Calculated properties

When CdLaLuSiO6 in R3, #146 (cell parameters taken from MgLaLuSiO6) is calculated with GGA-PBEsol, the lowest ω_opt(Γ) (< 0 if imaginary) is 121.8 1/cm, the direction-averaged optical dielectric constant is 4.644, the n∞ (orientational average) is 2.155 and the double refraction (ne − no) is -0.080. We ran r²SCAN on ordered Ga0.25Al0.75P in P3m1, #156 and found that its lowest ω_opt(Γ) (< 0 if imaginary) is 76.29 1/cm, its direction-averaged optical dielectric constant is 7.839, its n∞ (orientational average) is 2.800 and its double refraction (ne − no) is 0.045. When TiNbCN in Pmm2, #25 is calculated with MACE-MPA-0 (machine-learned potential), the lowest ω_opt(Γ) (< 0 if imaginary) is 129.9 1/cm. When CsRbCd2P2 in P4mm, #99 (biaxially strained by +1.6% in the (001) plane, cell otherwise fixed) is calculated with HSE, the lowest ω_opt(Γ) (< 0 if imaginary) is 57.26 1/cm.